Computed values

DFT (r2SCAN) predicts that ordered Hf0.5Zr0.5N (P4/mmm, no. 123) (-2% uniaxial strain along [100]) has a wavenumber of the lowest-lying optical phonon at the Brillouin zone centre (negative if imaginary) of 176.1 cm^-1.

DFT-PBE predicts that ordered Ta0.75Nb0.25C (Pm-3m, no. 221) (+0.8% biaxial strain in the (001) plane) has a wavenumber of the lowest-lying optical phonon at the Brillouin zone centre (negative if imaginary) of 140.5 cm^-1.